When the aqueous cleavage of the Si-C bond of SiF3-C6H5 (a cluster model of a low-k film, as made or after a plasma) by OH⁻ (3 further explicit waters, etchant at 1 mol/L, associative path) is calculated with r²SCAN-D4/SMD//B3LYP-D4 (remark: this method missed its lab check), the Gibbs energy of the first intermediate relative to the separated reactants (adduct, 25 °C) is -59.8 kJ/mol, the Gibbs energy of the second transition state relative to the separated reactants (Si-O forms, 25 °C) is -21.1 kJ/mol, the Gibbs energy of the second intermediate relative to the separated reactants (adduct, 25 °C) is -21.4 kJ/mol, the Gibbs energy of the third transition state relative to the separated reactants (Si-C breaks and H transfer, 25 °C) is 53.6 kJ/mol and the Gibbs energy of the product complex relative to the separated reactants (25 °C) is -160.7 kJ/mol.
We ran ωB97M-V/C-PCM//B3LYP-D4 on the reaction of HF with Ga(OH)₂(H₂O)–PH₂ (model compound for GaP) that cleaves the Ga–P linkage in aqueous solution (pathway with the entering group first bound to the metal, at 1 M etchant with 4 more explicit waters) (remark: this method missed its lab check; includes the metal's uptake of water; the metal may hold too few waters) and found that its Gibbs energy of the first intermediate relative to the separated reactants (with the bond whole and no new group other than water on the metal, 25 °C) is -5.3 kJ/mol.
When HF₂⁻-mediated Sn–O bond scission in the SnO₂ model cluster Sn(OH)₃-OSn(OH)₃ in water (no explicit water beyond the model, etchant concentration 1 mol·L⁻¹, initial binding of the new group at the metal) is calculated with ωB97M-V/C-PCM//B3LYP-D4 (remark: this method missed its lab check; includes the metal's uptake of water; the metal may hold too few waters; with so few waters the separated reactants lie too high, so the etchant seems too reactive; forms with a further bridge, which can be much lower, were left out), the Gibbs energy of the first intermediate relative to the separated reactants (with the bond whole and a new group other than water on the metal, 25 °C) is -69.3 kJ/mol, the Gibbs energy of the second transition state relative to the separated reactants (Sn-F forms, 25 °C) is -35.9 kJ/mol, the Gibbs energy of the second intermediate relative to the separated reactants (with the bond whole and a new group other than water on the metal, 25 °C) is -107.3 kJ/mol and the Gibbs energy of the third transition state relative to the separated reactants (H transfer, 25 °C) is -57.4 kJ/mol.
We ran LC-ωPBE-D3(BJ)/SMD//B3LYP-D4 on the aqueous cleavage of the Si-Si bond of SiF3-Si(SiH3)2GeH3 (a cluster model of SiGe) by OH⁻ (3 further explicit waters, etchant at 1 mol/L, associative path) (remark: this method missed its lab check) and found that its Gibbs energy of the first intermediate relative to the separated reactants (adduct, 25 °C) is -67.4 kJ/mol, its Gibbs energy of the second transition state relative to the separated reactants (Si-O forms, 25 °C) is -27.0 kJ/mol, its Gibbs energy of the second intermediate relative to the separated reactants (adduct, 25 °C) is -34.8 kJ/mol, its Gibbs energy of the third transition state relative to the separated reactants (Si-Si breaks, 25 °C) is 2.0 kJ/mol, its Gibbs energy of the third intermediate relative to the separated reactants (with the bond broken and a new group on the center, 25 °C) is -27.2 kJ/mol and its Gibbs energy of the fourth transition state relative to the separated reactants (H transfer, 25 °C) is -25.0 kJ/mol.